DFT results

| formula | system | theory | remark | E_B(Ga 2p3/2) − E_B(substrate Ga 2p3/2) [eV] | initial-state part of BE(Ga 2p3/2) − BE(substrate Ga 2p3/2) [eV] | final-state (screening) contribution to the Ga 2p3/2 binding energy shift from the substrate line [eV] |
|---|---|---|---|---|---|---|
| bare amorphous InGaZnO4 | surface Ga atom (bonded to 3 O, and to N of the adsorbate; 1.0 Å below the adsorbate-free surface's top heavy atom) beside reacted Ta(NMe2)5 (split into C8H24N4Ta (on Ga and O) and C2H6N (on Ga)), coverage 0.86 per nm² | r²SCAN ΔSCF on r²SCAN+rVV10 geometries | its lab check passed, but had no case like this; one small patch, and a learned potential made the glass; other products may be lower | 0.35 | 0.27 | 0.08 |